First-principles data

CaSe2O5 [C2/c] by r²SCAN shifted to the HSE06 gap => direct optical absorption onset E_onset at 1 μm⁻¹ 5.04 eV, computed optical absorption onset relative to E_g 0.12 eV, direct optical absorption onset E_onset at 10 μm⁻¹ 5.10 eV, α at 589 nm (direct transitions only) 0.00 per μm, ideal PCE at 0.5 μm absorber thickness (direct transitions only) 0.0 %
triclinic C28H34N4 [P-1] by r²SCAN+rVV10 shifted to the HSE06 gap => direct optical absorption onset E_onset at 1 μm⁻¹ 3.53 eV, computed optical absorption onset relative to E_g 0.02 eV, direct optical absorption onset E_onset at 10 μm⁻¹ 4.47 eV, α at 589 nm (direct transitions only) 0.00 per μm, ideal PCE at 0.5 μm absorber thickness (direct transitions only) 1.1 %
rhombohedral RBBF [R-3c] by r²SCAN shifted to the HSE06 gap => direct optical absorption onset E_onset at 1 μm⁻¹ 8.60 eV, computed optical absorption onset relative to E_g 0.67 eV, direct optical absorption onset E_onset at 10 μm⁻¹ 9.70 eV, α at 589 nm (direct transitions only) 0.00 per μm, ideal PCE at 0.5 μm absorber thickness (direct transitions only) 0.0 %
rhombohedral Cs2Zn(CO3)2 [R-3m] by r²SCAN+rVV10 shifted to the HSE06 gap => direct optical absorption onset E_onset at 1 μm⁻¹ 6.54 eV, computed optical absorption onset relative to E_g 1.30 eV, direct optical absorption onset E_onset at 10 μm⁻¹ 6.82 eV, α at 589 nm (direct transitions only) 0.00 per μm, ideal PCE at 0.5 μm absorber thickness (direct transitions only) 0.0 %